First-principles data

r²SCAN gives orthorhombic Al2In2Sb3As (Cmm2) (remark: doubtful: it includes the strain energy of another functional's geometry) an energy of mixing from In4Sb3As and Al4Sb3As in the P-43m structure of 9.147 meV/atom.